Calculations on V2Fe3CoO10 in C2, monoclinic with r2SCAN+U yield a calculated band gap Eg of 1.1 eV.
With hybrid DFT (HSE06), we obtain for BiSr2Ba2SbTe in I212121, orthorhombic a calculated band gap Eg of 1.6 eV.
With DFT-PBEsol, we obtain for ordered NiSb0.25As0.75 in Pmmn, orthorhombic a calculated band gap Eg of 0.0 eV.
With hybrid DFT (HSE06), we obtain for YB3C3 in Pm-3n a calculated band gap Eg of 1.0 eV.